Computed values

LDA predicts that spinel CdY2S4 (space group Fd-3m) has a hole mass (harmonic mean over directions) of 0.462 m_e.
BLYP gives Sn2TiZrS8 (space group C2/m) (-1.2% equibiaxial strain in (001)) a calculated smallest direct gap of 0.215 eV.
PBEsol predicts that Na3AlCSe (space group Ima2) has a formation energy of -0.15 eV/atom.
r²SCAN gives NiIrMn6N2 (space group P4/mmm) (at 5 GPa) a calculated band gap of 0.00 eV.